Computed values

a free-standing (011) film of 8 cation layers cut from monoclinic (P21/c) Hf0.5Zr0.5O2, Hf and Zr in alternate planes, at -3% biaxial strain, bare by r²SCAN+rVV10 (remark: not checked against measurements) -> distance between cation planes 7 and 8, counting from the side with the higher vacuum potential 1.505 Å
slab model of the orthorhombic Pca21 ZrO2 (110) surface (free-standing, 8 cation layers), polar axis c, with 3 × (O replaced by 2 F) on each face per 37 Å² cell by r²SCAN+rVV10 (remark: not checked against measurements; it may have no barrier to the lower form; only metastable) -> distance between cation planes 7 and 8, counting from the side with the higher vacuum potential 1.673 Å